First-principles data

crystal, symmetry, system, theory, remark, result
platinum(110) slab, "I4/mmm, #139", 7.1 Å thick, PBEsol, -, density of states within about 0.2 eV of the Fermi energy 1.739 states/eV per atom
Ba₃Pd₇In₂, -, "film, in (100) orientation,, approximately 14 Å thick, indexed in the unit cell of the ordered structure", r²SCAN, doubtful: a label or description may not fit the structure that was computed, density of states within about 0.2 eV of the Fermi energy 0.464 states/eV per atom
ScZrSi(100) slab, "P4/nmm, #129", 16.0 Å thick, HSE06, -, density of states within about 0.2 eV of the Fermi energy 0.564 states/eV per atom
In₅Se(010) slab, "Cm, #8", 3.8 Å thick, r²SCAN, "doubtful: the cells may differ in a second way, such as a distortion that only some of them made, so their differences needn't come from the stated change", density of states within about 0.2 eV of the Fermi energy 0.573 states/eV per atom
CaNi2Ga, P63/mmc, "(10-10) surface, 3.5 Å film", vdW-DF3-opt1, doubtful, density of states within about 0.2 eV of the Fermi energy 0.854 states/eV per atom
Ti₂Co₂Pd(101) slab, "P4/mbm, #127", 9.3 Å thick, HSE12s, -, density of states within about 0.2 eV of the Fermi energy 0.569 states/eV per atom
YbCu₂Si₂, "I4/mmm, #139", -, v2-sregTM, -, density of states within about 0.2 eV of the Fermi energy 0.296 states/eV per atom
La₆IrCo, "R-3, #148", -, HSE06, -, density of states within about 0.2 eV of the Fermi energy 0.778 states/eV per atom
Mg₂YAu₂(100) slab, "I4/mmm, #139", 6.1 Å thick, TM, -, density of states within about 0.2 eV of the Fermi energy 0.649 states/eV per atom
Mg2Rh3In, Cmmm, "(010) surface, 13.2 Å film", r2SCAN+D3(BJ), -, density of states within about 0.2 eV of the Fermi energy 0.484 states/eV per atom
Sr₂PbGe₂(100) slab, "Cmmm, #65", 4.0 Å thick, PBEsol, doubtful, density of states within about 0.2 eV of the Fermi energy 0.849 states/eV per atom
Au₂SnSb(11-20) slab, "R-3m, #166", 4.1 Å thick, PBEsol, -, density of states within about 0.2 eV of the Fermi energy 0.425 states/eV per atom
BaSr, Fd-3m, "(001) surface, 9.6 Å film", r²SCAN, doubtful, density of states within about 0.2 eV of the Fermi energy 1.447 states/eV per atom
Fe₂Co₂PtNi(10-10) slab, "P-3m1, #164", 10.5 Å thick, HSE06, -, density of states within about 0.2 eV of the Fermi energy 0.154 states/eV per atom; spin polarisation near the Fermi level 36.00 %; largest local spin magnetic moment μ_spin 3.400 Bohr magnetons
zirconium monogermanide(001) slab, "Pnma, #62", 5.4 Å thick, r²SCAN, -, density of states within about 0.2 eV of the Fermi energy 0.514 states/eV per atom
LaIrPdGa₂(100) slab, "P4/nmm, #129", 8.5 Å thick, MS0, -, density of states within about 0.2 eV of the Fermi energy 0.595 states/eV per atom
SrMgPd₂Ga(100) slab, "I-4m2, #119", 8.4 Å thick, r2SCAN+SOC, doubtful, density of states within about 0.2 eV of the Fermi energy 0.497 states/eV per atom
Sc2Zr3C4, C2/m, -, vdW-DF2, -, density of states within about 0.2 eV of the Fermi energy 0.439 states/eV per atom
CrB-type YGe(100) slab, -, 4.2 Å thick, PBEsol+D3(BJ), -, density of states within about 0.2 eV of the Fermi energy 0.638 states/eV per atom
WRh₂Cu(100) slab, "I4/mmm, #139", 5.8 Å thick, HSE06, -, density of states within about 0.2 eV of the Fermi energy 0.715 states/eV per atom
Ba₂Sr₈Mg(110) slab, "C2/m, #12", 18.2 Å thick, HSE06, -, density of states within about 0.2 eV of the Fermi energy 1.135 states/eV per atom
YScSb₂, -, "film, in (001) orientation,, ~8 Å thick ({110} of the parent cubic lattice), outermost Sb replaced by Bi", WC+SOC, -, density of states within about 0.2 eV of the Fermi energy 0.431 states/eV per atom
Zr3Co2PtAl3, P-62m, "(10-10) surface, 18.0 Å film", HSE03, -, density of states within about 0.2 eV of the Fermi energy 0.560 states/eV per atom
Hf₃CoGe₂(100) slab, "Pnma, #62", 15.8 Å thick, PBEsol, -, density of states within about 0.2 eV of the Fermi energy 0.699 states/eV per atom
CaZn₃Al(100) slab, "I4mm, #107", 4.2 Å thick, LDA, -, density of states within about 0.2 eV of the Fermi energy 0.576 states/eV per atom
Ru₂RhCo₃(11-20) slab, "P3m1, #156", 7.9 Å thick, HSE06, -, density of states within about 0.2 eV of the Fermi energy 0.446 states/eV per atom; spin polarisation near the Fermi level -2.43 %; largest local spin magnetic moment μ_spin 2.198 Bohr magnetons
Mg₃VRh₄(110) slab, "P4/mmm, #123", 10.8 Å thick, LDA, -, density of states within about 0.2 eV of the Fermi energy 0.664 states/eV per atom; largest local spin magnetic moment μ_spin 0.014 Bohr magnetons
Pd₆SiSb₂(10-10) slab, "P-62m, #189", 6.0 Å thick, LDA, -, density of states within about 0.2 eV of the Fermi energy 0.513 states/eV per atom
Ca4Sn2N, I41/amd, "(001) surface, 21.5 Å film", PBEsol, -, density of states within about 0.2 eV of the Fermi energy 0.573 states/eV per atom
rhombohedral Ni3Se2, R32, "(10-10) surface, 5.1 Å film", MS1, -, density of states within about 0.2 eV of the Fermi energy 0.797 states/eV per atom
UGe₃(111) slab, "Pm-3m, #221", 4.8 Å thick, mBEEF, -, density of states within about 0.2 eV of the Fermi energy 2.369 states/eV per atom
TiNb₂C₂, "C2/c, #15", -, r²SCAN, -, density of states within about 0.2 eV of the Fermi energy 0.583 states/eV per atom